Calculated properties

Bi4TeS5, free-standing 2D crystal / PBE+D3(BJ) / electron effective mass m*: 0.14 mₑ
TaNbVN3 [P3m1] / PBE / E_form: -1.12 eV/atom
Ti2NbN3 (100) surface [C2/m], 19.4 Å thin film / PBE / density of states within about 0.2 eV of the Fermi energy: 0.443 states/eV per atom
VSi [Amm2], (010) surface, 7.5 Å film / PBE / mean nearest-neighbour distance: 2.471 Å / distance between the top and bottom atomic planes of the slab: 5.912 Å / minimum interatomic distance: 2.438 Å
hexagonal Laves phase TiFe2, Mo on the Fe site (site 2 of 2), x_Mo = 4.17% / PBE (remark: doubtful: the average over energy may be far from the value at the Fermi level itself, and can even change the other way) / density of states within about 0.4 eV of the Fermi energy: 1.150 states/eV per atom
LaSc3 [Pm-3m] / MACE-MPA-0 (machine-learned potential) / E_form: 0.08 eV/atom
CrPSe4 [C2/m] / LDA / largest on-site spin moment: 2.619 μ_B
CoPdPtNi [Pm] / PBEsol / density of states within about 0.4 eV of the Fermi energy: 1.325 states/eV per atom / spin polarisation near the Fermi level: -54.88 % / largest on-site spin moment: 1.895 μ_B / CoPt2Ni–CoPd2Ni mixing energy (Cmmm endmembers as reference): -9.089 meV atom⁻¹
LiRhAl2 (110) surface [Fm-3m], 8.5 Å thin film / r2SCAN / density of states within about 0.2 eV of the Fermi energy: 0.412 states/eV per atom
alpha-Al2O3 (0001) surface, 8.8 Å thin film / HSE06@PBE / calculated lowest direct bandgap: 6.380 eV; vs experiment: bulk Al2O3 (sapphire, R-3c): band gap = 8.86 eV (perpendicular orientation)
Ge2SbInS5 [P3m1], sheet, 1 layer / HSE06@PBE / calculated lowest direct bandgap: 1.307 eV
hexagonal diamond Si [P63/mmc], (11-20) surface, 5.7 Å film, hydrogen-capped / PW91 (remark: doubtful: it includes the strain energy of another functional's geometry) / surface energy referenced to the bulk and molecular H2: 0.037 J m⁻²
Ti2GeSi3 [P2/c], (001) surface, 6.4 Å film / PBE / density of states within about 0.2 eV of the Fermi energy: 0.836 states/eV per atom
InTe, slab model of the (001) surface, ≈9-Å-thick layer / PBE / lattice parameter a: 4.441 Å / mean nearest-neighbour distance: 3.109 Å / separation of the outermost nuclei along the surface normal: 6.640 Å
Na3Sb [Cmcm], Sn on the Sb site, biaxial ε_∥ = -1.2% on (11-20), doping level 1/8 / LDA / total magnetization of the cell: 0.995 μ_B / largest on-site spin moment: 0.569 μ_B
vacancy-ordered double perovskite Cs2HfCl6 (111) surface, 11.9 Å thin film / r2SCAN (remark: doubtful: it includes the strain energy of another functional's geometry) / surface energy per unit area: 0.07 J m⁻²